[PBEsol] Hg2 S3 Zn1 [Cc]: isotropic shear modulus μ (Hill approximation) = 20.89 GPa, aggregate Young's modulus Y (VRH) = 56.69 GPa, ν (Hill average) = 0.356, longitudinal sound velocity vl (polycrystalline) = 3.724 km/s, polycrystalline transverse sound velocity = 1.759 km/s
[MACE-MPA-0 (machine-learned potential)] MgCo2Al3 [P4/mmm]: isotropic shear modulus μ (Hill approximation) = 59.76 GPa, aggregate Young's modulus Y (VRH) = 151.0 GPa, elastic modulus C11 = 201.6 GPa, elastic modulus C12 = 69.00 GPa, elastic modulus C13 = 71.94 GPa, elastic modulus C33 = 141.5 GPa
[MACE-MPA-0 (machine-learned potential)] N8 Ta5 W3 [C2/m]: isotropic shear modulus μ (Hill approximation) = 168.6 GPa, aggregate Young's modulus Y (VRH) = 447.0 GPa, frequency of the highest optical mode at Γ in the computed cell = 552.4 1/cm, ν (Hill average) = 0.325, longitudinal sound velocity vl (polycrystalline) = 6.502 km/s, polycrystalline transverse sound velocity = 3.308 km/s
[PBEsol] As1 Cd1 Sb1 Sn1 [I2_12_12_1]: isotropic shear modulus μ (Hill approximation) = 20.15 GPa, aggregate Young's modulus Y (VRH) = 53.00 GPa, ν (Hill average) = 0.315, longitudinal sound velocity vl (polycrystalline) = 3.609 km/s, polycrystalline transverse sound velocity = 1.875 km/s, θD^el = 198.9 K
[MACE-MPA-0 (machine-learned potential)] Au4 Ba2 Cd1 Mg1 Zn2 [C222]: isotropic shear modulus μ (Hill approximation) = 16.44 GPa, aggregate Young's modulus Y (VRH) = 44.22 GPa, frequency of the highest optical mode at Γ in the computed cell = 215.0 1/cm, formation energy referenced to the I-4m2 phases of BaMgAu2Zn and BaCdAu2Zn = -3.490 meV atom⁻¹, ν (Hill average) = 0.345, longitudinal sound velocity vl (polycrystalline) = 2.796 km/s
[PET-MAD-S 1.6 (machine-learned potential)] C2 Si1 Zr3 [P6_3/mmc]: isotropic shear modulus μ (Hill approximation) = 92.68 GPa, aggregate Young's modulus Y (VRH) = 233.7 GPa, elastic modulus C11 = 278.4 GPa, elastic modulus C12 = 112.5 GPa, elastic modulus C13 = 113.8 GPa, elastic modulus C33 = 231.8 GPa
[PET-OMat-S (machine-learned potential)] Hf1 Pt1 Si1 [P6_3mc]: isotropic shear modulus μ (Hill approximation) = 70.67 GPa, aggregate Young's modulus Y (VRH) = 185.5 GPa, elastic modulus C11 = 271.2 GPa, elastic modulus C12 = 152.8 GPa, elastic modulus C13 = 110.8 GPa, elastic modulus C33 = 216.0 GPa
[PET-OMAD-S (machine-learned potential)] InAl5N4As2 [R3]: isotropic shear modulus μ (Hill approximation) = 41.83 GPa, aggregate Young's modulus Y (VRH) = 110.5 GPa, elastic modulus C11 = 193.2 GPa, elastic modulus C12 = 86.54 GPa, elastic modulus C13 = 53.55 GPa, elastic modulus C33 = 161.4 GPa
[PET-OMAD-S (machine-learned potential)] Al2 Ga2 Sb2 Sn1 Te1 [C2]: isotropic shear modulus μ (Hill approximation) = 24.66 GPa, aggregate Young's modulus Y (VRH) = 62.56 GPa, frequency of the highest optical mode at Γ in the computed cell = 320.4 1/cm, formation energy referenced to the I-42m phases of Ga4SnSb2Te and Al4SnSb2Te = 1.339 meV atom⁻¹, ν (Hill average) = 0.269, longitudinal sound velocity vl (polycrystalline) = 4.009 km/s
[Stillinger-Weber (force field)] Cd4SSe2Te [I-42m]: isotropic shear modulus μ (Hill approximation) = 29.66 GPa, aggregate Young's modulus Y (VRH) = 74.82 GPa, elastic modulus C11 = 84.65 GPa, elastic modulus C12 = 36.24 GPa, elastic modulus C13 = 36.23 GPa, elastic modulus C33 = 83.55 GPa
[PET-MAD-S 1.6 (machine-learned potential)] Mg1 O6 Ra2 Se1 [Fm-3m]: isotropic shear modulus μ (Hill approximation) = 85.89 GPa, aggregate Young's modulus Y (VRH) = 207.9 GPa, elastic modulus C11 = 193.6 GPa, elastic modulus C12 = 82.69 GPa, elastic modulus C44 = 115.2 GPa, ν (Hill average) = 0.210
[PET-OMAD-S (machine-learned potential)] Be1 Rb1 Sb1 [P-6m2]: isotropic shear modulus μ (Hill approximation) = 24.16 GPa, aggregate Young's modulus Y (VRH) = 57.85 GPa, elastic modulus C11 = 91.10 GPa, elastic modulus C12 = 19.40 GPa, elastic modulus C13 = 7.58 GPa, elastic modulus C33 = 50.49 GPa
[GFN1-xTB (tight binding)] Al1 Ga3 In2 P6 [Pmm2]: isotropic shear modulus μ (Hill approximation) = 34.70 GPa, aggregate Young's modulus Y (VRH) = 89.67 GPa, ν (Hill average) = 0.292, Vickers hardness (empirical model) = 5.240 GPa, longitudinal sound velocity vl (polycrystalline) = 5.518 km/s, polycrystalline transverse sound velocity = 2.991 km/s
[PBEsol] P1 Rb1 S2 [Cc]: isotropic shear modulus μ (Hill approximation) = 5.97 GPa, aggregate Young's modulus Y (VRH) = 15.47 GPa, frequency of the highest optical mode at Γ in the computed cell = 564.1 1/cm, ν (Hill average) = 0.296, longitudinal sound velocity vl (polycrystalline) = 2.870 km/s, polycrystalline transverse sound velocity = 1.545 km/s
[PET-MAD-S 1.6 (machine-learned potential)] Al1 N4 Sc1 Y2 [R-3m]: isotropic shear modulus μ (Hill approximation) = 110.9 GPa, aggregate Young's modulus Y (VRH) = 274.8 GPa, elastic modulus C11 = 321.5 GPa, elastic modulus C12 = 116.9 GPa, elastic modulus C13 = 79.13 GPa, elastic modulus C33 = 386.1 GPa
[PET-MAD-S 1.6 (machine-learned potential)] Ga1 K1 Si1 [P-6m2]: isotropic shear modulus μ (Hill approximation) = 28.40 GPa, aggregate Young's modulus Y (VRH) = 67.54 GPa, elastic modulus C11 = 115.6 GPa, elastic modulus C12 = 28.33 GPa, elastic modulus C13 = 7.06 GPa, elastic modulus C33 = 47.53 GPa
[PET-OMat-S+D3(BJ) (machine-learned potential)] Mg5ZnS2Te4 [Cm]: isotropic shear modulus μ (Hill approximation) = 14.89 GPa, aggregate Young's modulus Y (VRH) = 40.14 GPa, frequency of the highest optical mode at Γ in the computed cell = 347.8 1/cm, formation energy referenced to the Imm2 phases of Zn3STe2 and Mg3STe2 = 19.80 meV atom⁻¹, ν (Hill average) = 0.348, longitudinal sound velocity vl (polycrystalline) = 4.138 km/s
[MACE-MPA-0 (machine-learned potential)] As2 Li4 Sr1 [R-3m]: isotropic shear modulus μ (Hill approximation) = 29.78 GPa, aggregate Young's modulus Y (VRH) = 71.11 GPa, elastic modulus C11 = 93.82 GPa, elastic modulus C12 = 20.25 GPa, elastic modulus C13 = 12.28 GPa, elastic modulus C33 = 74.55 GPa
[SevenNet-l3i5 (machine-learned potential)] B4 Mo1 Ta2 [Immm]: isotropic shear modulus μ (Hill approximation) = 105.2 GPa, aggregate Young's modulus Y (VRH) = 279.5 GPa, ν (Hill average) = 0.329, longitudinal sound velocity vl (polycrystalline) = 5.970 km/s, polycrystalline transverse sound velocity = 3.013 km/s, θD^el = 462.8 K
[SevenNet-l3i5+D3(BJ) (machine-learned potential)] H3 Hf3 I3 Se1 Te2 [Cm]: isotropic shear modulus μ (Hill approximation) = 28.37 GPa, aggregate Young's modulus Y (VRH) = 74.35 GPa, frequency of the highest optical mode at Γ in the computed cell = 1550 1/cm, formation energy referenced to the R3m phases of HfTeHI and HfSeHI = -3.379 meV atom⁻¹, ν (Hill average) = 0.310
[rVV10] Br1 Cd2 Cl3 [Pmm2]: isotropic shear modulus μ (Hill approximation) = 8.77 GPa, aggregate Young's modulus Y (VRH) = 23.50 GPa, ν (Hill average) = 0.340
[PET-OMAD-S (machine-learned potential)] Si9 Sn1 [I-4]: isotropic shear modulus μ (Hill approximation) = 44.11 GPa, aggregate Young's modulus Y (VRH) = 112.0 GPa, elastic modulus C11 = 131.2 GPa, elastic modulus C12 = 51.28 GPa, elastic modulus C13 = 59.89 GPa, elastic modulus C33 = 123.9 GPa
[PET-OMAD-S (machine-learned potential)] Cd1 O6 Sn2 Sr1 [R3]: isotropic shear modulus μ (Hill approximation) = 43.88 GPa, aggregate Young's modulus Y (VRH) = 117.6 GPa, frequency of the highest optical mode at Γ in the computed cell = 600.1 1/cm, formation energy referenced to the R-3 phases of CdSnO3 and SrSnO3 = -2.999 meV atom⁻¹, ν (Hill average) = 0.341, longitudinal sound velocity vl (polycrystalline) = 5.316 km/s
[MACE-MPA-0 (machine-learned potential)] I1 Na1 O6 Pt1 [P312]: isotropic shear modulus μ (Hill approximation) = 27.76 GPa, aggregate Young's modulus Y (VRH) = 69.12 GPa, elastic modulus C11 = 162.5 GPa, elastic modulus C12 = 60.55 GPa, elastic modulus C13 = 18.08 GPa, elastic modulus C33 = 30.87 GPa